HSE06 hybrid DFT predicts that a substitutional Sc impurity at the Hf site in hafnium oxide (HfO<sub>2</sub>) [Pca2<sub>1</sub>] (charge 0, spin 1/2, about C1 symmetry, nucleus: O with 2 Hf at 2.02 to 2.11 Å and 1 Sc at 2.16 Å, 2.68 Å from the atom with the most spin) (remark: a lower, rearranged state exists; the electron may be partly the host's own) has an isotropic part of the ¹⁷O hyperfine tensor of -5.61 MHz, an anisotropic part b of the ¹⁷O hyperfine interaction (A∥ = a<sub>iso</sub> + 2b) of -6.90 MHz, a ∫(ρ↑ − ρ↓) dV over the atom's Voronoi cell of 0.038 electrons, an integrated s spin density inside the atomic PAW sphere of 0.001 electrons and a site-projected net spin of p character (PAW sphere) of 0.035 electrons.